Calculated properties

When SrCaAuAs (space group F-43m) (on the lattice of SrCaAuSb) is calculated with evGW0@r²SCAN, the calculated band gap E_g is 0.73 eV.